transition-state theory on optB88-vdW//r2SCAN+rVV10 predicts that the reaction O-[C5H13O2Si]* + Ru(EtCp)(dmpd) → O-Ru(EtCp)* + [C5H13O2Si]dmpd (Ru(EtCp)(dmpd) = (2,4-dimethylpentadienyl)(ethylcyclopentadienyl)ruthenium) at a full inhibitor layer of trimethoxy(propyl)silane (bound by Si(nPr)(OMe)3 + H* → SiC5H13O2* + CH4O; 2.8 per nm²), less one molecule per cell, on amorphous SiO2 with 4.1 OH/nm² (1.45 nm² slab cell, gas phase at 10 Pa) (remark: not checked against measurements; a higher saddle may lie on the way; from a constrained structure, not a true saddle; one patch of a glass that a learned potential made; the slab has a lower form; with estimated vibrations) has a log10 of the rate constant of the reaction from the adsorbed state in s⁻¹ (250 °C) of -16.1.

transition-state theory on rev-vdW-DF2//r2SCAN+rVV10 predicts that the reaction Mo(CO)6 → Mo(CO)5* + CO at a full inhibitor layer of benzenethiol (bound by PhSH + OH* → C6H5S* + H2O; 2.7 per nm²) on amorphous Al2O3 with 7.2 OH/nm² (1.11 nm² slab cell, gas phase at 10 Pa) (remark: not checked against measurements; an unconfirmed saddle; one patch of a glass that a learned potential made; the slab has a lower form; with estimated vibrations) has a log10 of the rate constant of the reaction from the adsorbed state in s⁻¹ (250 °C) of -14.1.